{"formula": "corundum (Al2O3)", "case": "Fe at an interstitial site, total magnetic moment 0 μB for q = +2 and 1 μB for q = +1, metastable configuration at q = +1", "xc": "HSE06 + one-dimensional multiphonon theory", "remark": "the spin is unsure; a lower electronic state was found; from an extrapolated curve; other routes probably dominate; depends on where the coupling is taken; such values missed their lab check badly, and real capture can be far faster", "electron-capture cross section of the +2 charge state at room temperature, direct multiphonon process [cm²]": 2.2e-16, "electron-capture cross section of the +2 charge state at 150 K, direct multiphonon process [cm²]": 3.2e-16, "electron-capture cross section of the +2 charge state at 450 K, direct multiphonon process [cm²]": 2.6e-16, "C_n (300 K, direct multiphonon capture, defect charge q = +2 before capture) [cm³/s]": 4.1e-09, "local Arrhenius activation energy of the electron-capture cross-section σ_n at about 300 K, trap charge +2 before capture [eV]": 0.00}
{"formula": "3C-SiC", "sg": "F-43m", "case": "Ag substituting for Si, μ_tot(q = -1) = 2 μB, μ_tot(q = -2) = 1 μB", "xc": "r2SCAN + one-dimensional multiphonon theory with HSE06 coupling", "remark": "the spin is unsure; one charge would lose its carrier to a band; such values missed their lab check badly, and real capture can be far faster", "electron-capture cross section of the -1 charge state at room temperature, direct multiphonon process [cm²]": 2e-18}